Computed values

Calculations on rhombohedral Li3SbS3 (R3c) with r2SCAN+rVV10 yield a volume of 19.5 Å³ per atom.
With r2SCAN, we obtain for Mn2Cl5 (C2/c) a volume of 23.6 Å³ per atom.
Calculations on orthorhombic CaBe(CO3)2 (C222_1) with r2SCAN yield an electronic permittivity by r2SCAN of 2.21.
Calculations on Li7Pt2Ga (Imma) with PBE yield a density of 5.57 g/cm³, an energy above competing phases of 27 meV/atom, a cohesive energy of 2.92 eV/atom and a states at Fermi level of 0.31 per eV per atom.